C2/m β-Ga<sub>2</sub>O<sub>3</sub> as a free-standing (001) film of 6 cation layers, indexed on a 12.2 × 3.0 × 5.8 Å cell, at -2% biaxial strain, bare by r²SCAN+rVV10 (remark: this method missed its lab check) => interlayer relaxation between cation layers 1 and 2 relative to the bulk (numbered from the surface, averaged over both faces) 2.6 %, interlayer relaxation between cation layers 2 and 3 relative to the bulk (numbered from the surface, averaged over both faces) 1.5 %, interlayer relaxation between cation layers 3 and 4 relative to the bulk (numbered from the surface, averaged over both faces) -0.1 %
isolated slab with 6 metal-atom layers built from bulk ferroelectric Pca21 Hf<sub>0.5</sub>Zr<sub>0.5</sub>O<sub>2</sub> in the (001) orientation, polar axis c, Hf and Zr in alternate planes, with 3 H2O taken up on each face per 26 Å² cell, faces named by its polarization as cut by r²SCAN+rVV10 (remark: not checked against measurements; the film left that phase as it relaxed, and what it became depends on the search) => (d_1,2 − d<sub>bulk</sub>)/d<sub>bulk</sub> for cation planes numbered from the +P face 9.8 %, (d_2,3 − d<sub>bulk</sub>)/d<sub>bulk</sub> for cation planes numbered from the +P face -7.5 %, (d_3,4 − d<sub>bulk</sub>)/d<sub>bulk</sub> for cation planes numbered from the +P face 11.1 %, (d_4,5 − d<sub>bulk</sub>)/d<sub>bulk</sub> for cation planes numbered from the +P face -7.4 %, (d_5,6 − d<sub>bulk</sub>)/d<sub>bulk</sub> for cation planes numbered from the +P face 9.8 %